Computed values

| formula | symmetry | system | theory | result |
|---|---|---|---|---|
| monoclinic Nb₂AsP₃ | Cm | uniaxially strained by -0.75% along [001] | DFT-PBE | lattice parameter a 9.005 Å; length of lattice vector b 3.314 Å; unit cell dimension c 7.604 Å; density ρ 5.883 g/cm^3; average nearest-neighbor distance 2.513 Å; shortest P–X distance (X in the first shell) 2.334 Å |
| monoclinic CoPt₂PdSi₄ | Pm | +1% equibiaxial strain in (100) | DFT-PBE | lattice parameter a 5.405 Å; length of lattice vector b 3.542 Å; unit cell dimension c 6.055 Å; density ρ 9.567 g/cm^3; average nearest-neighbor distance 2.380 Å; shortest Pt–X distance (X in the first shell) 2.414 Å |
| hexagonal Co₆TiSiGe₅ | P6mm | uniaxially strained by +1.5% along [0001] | DFT-PBEsol | lattice parameter a 4.904 Å; unit cell dimension c 7.732 Å; density ρ 8.174 g/cm^3; average nearest-neighbor distance 2.427 Å; shortest Co–X distance (X in the first shell) 2.389 Å; distance from Co to its farthest first-shell neighbor 2.551 Å |
| monoclinic SnGe₃ | Cm | - | DFT-PBEsol | lattice parameter a 13.79 Å; length of lattice vector b 4.155 Å; unit cell dimension c 11.86 Å; density ρ 5.446 g/cm^3; average nearest-neighbor distance 2.511 Å; β (conventional cell) 115.0 ° |
| monoclinic PaOBr₃ (protactinium oxytribromide) | C2/m | - | r2SCAN+D3(BJ) | lattice parameter a 16.99 Å; length of lattice vector b 3.998 Å; unit cell dimension c 9.780 Å; density ρ 5.550 g/cm^3; average nearest-neighbor distance 2.526 Å; β (conventional cell) 118.7 ° |
| trigonal WMoAl₁₀ | P312 | uniaxially strained by -1% along [1-100] | DFT-PBE | lattice parameter a 4.878 Å; unit cell dimension c 8.899 Å; density ρ 4.946 g/cm^3; average nearest-neighbor distance 2.753 Å; shortest Mo–X distance (X in the first shell) 2.749 Å; distance from Mo to its farthest first-shell neighbor 2.835 Å |
| Mn6ZnGeC2 | P4/mmm | +0.5% uniaxial strain along [001] | DFT (LDA) | lattice parameter a 3.719 Å; unit cell dimension c 7.502 Å; density ρ 7.871 g/cm^3; average nearest-neighbor distance 2.012 Å; shortest Zn–X distance (X in the first shell) 2.629 Å; distance from Zn to its farthest first-shell neighbor 2.693 Å |
| trigonal In₂GaAlO₄ | P-31m | -1% equibiaxial strain in (0001) | DFT-PBE | lattice parameter a 5.122 Å; unit cell dimension c 13.17 Å; density ρ 6.497 g/cm^3; average nearest-neighbor distance 2.039 Å; shortest In–X distance (X in the first shell) 2.289 Å; distance from In to its farthest first-shell neighbor 2.292 Å |
| KLaSi4 | Pmmm | - | DFT-PBEsol | lattice parameter a 3.913 Å; length of lattice vector b 4.407 Å; unit cell dimension c 8.511 Å; density ρ 3.285 g/cm^3; average nearest-neighbor distance 2.660 Å |
| orthorhombic TiRuNi₂Si₈ | Cmmm | at a pressure of 12 GPa | DFT-PBEsol | lattice parameter a 6.809 Å; length of lattice vector b 12.87 Å; unit cell dimension c 3.605 Å; density ρ 5.161 g/cm^3; average nearest-neighbor distance 2.312 Å; shortest Ti–X distance (X in the first shell) 2.499 Å |
| MnFe6Pt | Cmmm | at 1.5 GPa | DFT-PBE | lattice parameter a 5.809 Å; length of lattice vector b 11.57 Å; unit cell dimension c 2.882 Å; density ρ 10.03 g/cm^3; average nearest-neighbor distance 2.469 Å; shortest Mn–X distance (X in the first shell) 2.495 Å |
| rhombohedral TiTaC₂ | R-3m | - | DFT-PBE | lattice parameter a 3.124 Å; unit cell dimension c 15.25 Å; density ρ 9.774 g/cm^3; average nearest-neighbor distance 2.201 Å |